Calculated properties

Cd$_{3}$Mg$_{2}$Se$_{4}$Te [R3m]; PET-OMAD-S+D3(BJ) (machine-learned potential); single-crystal elastic constant C44 10.41 GPa; ν$_{H}$ 0.387; v$_{L}$ (polycrystal) 3.652 km s⁻¹; S-wave velocity of the polycrystalline material 1.568 km s⁻¹; θ$_{D}$^el 174.6 K
Sc$_{3}$Rh$_{2}$Ag$_{3}$ [P-62m], on the lattice of Sc3Co2Ag3; SevenNet-l3i5 (machine-learned potential); single-crystal elastic constant C44 25.51 GPa; ν$_{H}$ 0.393; v$_{L}$ (polycrystal) 4.694 km s⁻¹; S-wave velocity of the polycrystalline material 1.968 km s⁻¹; θ$_{D}$^el 254.8 K